First-principles data

At the RPBE//rev-vdW-DF2 level, CH3Br adsorbed on the Si-terminated HfSi(210) surface (b < c < a) (remark: the same calculation in rev-vdW-DF2 missed its lab check) shows an adsorbate binding energy (negative = attractive) of -0.31 eV and a formation energy w.r.t. CH4(g) + HBr(g) + H2(g) of 0.52 eV.
According to HSE06+D3(BJ), interstitial H near the interface of amorphous Al2O3 on monolayer WSe2 (0.4 Å into the monolayer WSe2 from interface 2, bonded to 1 O at charge +1, bonded to 2 Al at charge -1) (remark: one site in one model; one charge is only metastable; its depth differs with its charge; this method missed its lab check) has a CTL (+1/0) referenced to the VBM of single-layer WSe2 of 2.54 eV, a (+1/0) defect level below EC of 1L WSe2 of -0.79 eV, a thermodynamic transition level ε(+1/0) relative to the valence band maximum of amorphous Al2O3 of 4.74 eV and a conduction band minimum of amorphous Al2O3 minus the (+1/0) charge transition level of 0.70 eV.
According to harmonic transition-state theory on RPBE//rev-vdW-DF2, the cleavage of AlH(CH3)2I* into AlH(CH3)2* and I* on the Al/Cu-terminated (101) surface of θ-phase CuAl2 (remark: a bond is so stretched that an adsorbate may be little more than its pieces; the barrier may be far too high, as the path may not begin at the reactant's lowest pose) has a log10 of the forward rate coefficient in s⁻¹ at 200 °C of 8.8, a log10 of the forward rate coefficient in s⁻¹ at 300 °C of 9.5 and a log10 of the forward rate coefficient in s⁻¹ at 400 °C of 9.9.
At the r²SCAN level, a self-supporting film (orientation (111), thickness 1.19 nm) of Au [Fm-3m] (5 atomic planes, ordered array of 6.8 Cl adatoms per nm² on the upper surface) (remark: this method missed its lab check on elements' work functions) shows an electron work function W, mean of the top and bottom sides of 5.73 eV.
At the B3LYP-D4/C-PCM level, the intermediate in the aqueous cleavage of the Ge-H bond of GeH2(SiH3)-H (a cluster model of SiGe) by OH⁻ with N(CH3)4⁺ (3 further explicit waters, etchant at 1 mol/L, its parts already together, direct path with no adduct; at this point: with the bond broken and a new group on the center) shows a length of the Ge–H bond to the leaving group of 3.504 Å, a d(Ge–O) of the new bond of 1.823 Å and a new bond–leaving group bond angle of 39 °.
According to GGA-PBEsol, zb-ZnO with 8.33% of the cations replaced by Li and 4.17% of the O sites left vacant for charge compensation (cell and ions relaxed to zero stress, single Zn44Li4O46 SQS cell) (remark: not checked against measurements) has a unit-cell parameter a of 4.554 Å.
At the r²SCAN+rVV10 level, the band of the bend of NH bonded to C and two W (mixed with the bend of CH bonded to two C and W; the higher in wavenumber of 2 such; 2 modes per cell) at the reacting site after the step aniline → NHPh* + H* (aniline dissociates at a bond to H) on bare W(110) (1.1 nm² cell) (remark: such values missed their lab check in r2SCAN+rVV10; the product may have lower forms) shows an intensity-weighted band centre (harmonic) of 1211 cm^-1 and a harmonic frequency of the deuterated isotopologue (D replacing H) of 957 cm^-1.
At the PBE0-D3(BJ) on r²SCAN+rVV10 geometries level, the reaction Ge-O + HCl → Ge-Cl + H-O of one molecule with one Ge-O bond in amorphous GeO2 (at one 1.75 Å bond picked for a low transition state, with the attacked Ge bonded to 4 O, and the leaving O to 2 Ge at an angle of 119° to the bond) (remark: a learned potential made the glass; the highest of 3 saddles; a higher saddle may lie on the way) shows a calculated Γ-point band gap of the cell at the transition state of 5.77 eV.
According to r²SCAN, an O atom (bonded to 3 In; 3.42 Å from the defect) at interstitial H (charge -1; as H on metal; nearest metals Ga at 1.6 Å, Zn at 1.8 Å, In at 2.5 Å, Zn at 2.7 Å and Ga at 3.1 Å) in non-crystalline In–Ga–Zn oxide with [In]:[Ga]:[Zn] = 4:1:1 (remark: such values missed their lab check; a learned potential made the glass; usually not the lowest form at this charge; includes a lasting rearrangement of the glass) has a C_Q (e²qQ/h) of ¹⁷O of 5.42 MHz and an asymmetry parameter η of the electric field gradient tensor of 0.38.
At the HSE level, Co on Hf's site in HfSiO4 [I41/amd] (charge +1, spin 3, about C1 symmetry, nucleus: O with 1 Si at 1.64 Å, 1 Co at 1.93 Å and 1 Hf at 2.28 Å, 1.93 Å from the atom with the most spin) (remark: a lower, rearranged state exists; the ground state is unsure) shows a l = 1 component of the spin population in the atom's PAW sphere of 0.131 electrons.
According to rev-vdW-DF2//r²SCAN+rVV10, the reaction Zr* + 4 F* + 3 Hacnac(g) → ZrF(acnac)3(g) + 3 HF(g) (acnac = 4-iminopent-2-en-2-olate) at the added Zr atom (originally bonded to 6 F) on β-ZrF4(100) with one added ZrF4 unit (1.54 nm² cell) (remark: r2SCAN+rVV10 missed its lab check on which materials etch) has a ΔE_rxn per atom removed (overall reaction) of 2.00 eV.
According to ωB97X-D3(BJ), the gas-phase reaction SiH2I2 + H2O2 → SiH2IOOH + HI has a distance between the newly bonded Si and O atoms in the first product of 1.67 Å, a Mayer's bond order for the new silicon-oxygen bond in the first-listed product of 1.18, a q_Hirshfeld(Si) in product 1 of 0.35 e, a distance between the newly bonded H and I atoms in the second product of 1.61 Å and a H-I Mayer BO (bond formed, product 2) of 0.99.